First-principles data

Boltzmann equation in the hybrid HSE06 run on monoclinic Cu2GeS2Te2Zn [C2] finished: κC/(κP + κC) at room temperature (phonon BTE, HSE06) = 1.62 %, κL anisotropy (max/min) at room temperature from the HSE06 phonon BTE = 1.15, κL along the lowest-κ direction at room temperature (HSE06, BTE) = 4.89 W m⁻¹ K⁻¹, mean fractional phonon linewidth ⟨Γ/ω⟩ at room temperature from HSE06 = 2.4 %, average lattice thermal conductivity at room temperature from the Boltzmann transport equation (HSE06) = 5.30 W m⁻¹ K⁻¹